Simulation summary

[rev-vdW-DF2//r2SCAN+rVV10] non-crystalline SiO2 with 4.1 surface OH groups per square nanometer, isopropoxodimethylaluminium adsorbed, in-plane cell area 1.45 nm² (remark: not checked against measurements; one patch of a glass that a learned potential made; the reference surface relaxed to a lower form; the slab has a lower form): E_ads of the molecule (negative = bound) = -1.62 eV
[r2SCAN+rVV10] clean tungsten (110) surface, tetrakis(dimethylamido)titanium adsorbed, in-plane cell area 1.13 nm²: E_ads of the molecule (negative = bound) = -3.84 eV
[optB88-vdW//r2SCAN+rVV10] clean ruthenium (0001) surface, bis(ethylcyclopentadienyl)ruthenium adsorbed on a full inhibitor layer of pivalic acid (bound by tBuCOOH → C5H9O2* + ½ H2; 3.8 per nm²), less one molecule per cell,, in-plane cell area 1.57 nm² (remark: not checked against measurements; the inhibitors move aside, over an unknown barrier): E_ads of the molecule (negative = bound) = -0.81 eV
[r2SCAN+rVV10] a-Si3N4 with 4.3 NH2/nm² and 4.3 NH/nm², H2O adsorbed on a full inhibitor layer of benzenethiol (bound by PhSH + NH2* → C6H5S* + NH3; 3.4 per nm²), in-plane cell area 1.16 nm² (remark: this method missed its lab check on layers' densities and losses; one patch of a glass that a learned potential made; the slab has a lower form): E_ads of the molecule (negative = bound) = -0.35 eV